Calculated properties

* Bi2RuVO6 (P4/mmm): CHGNet 0.3.0 (machine-learned potential) lowest q = 0 optical phonon frequency ν_opt (minus sign if imaginary) -225.4 cm^-1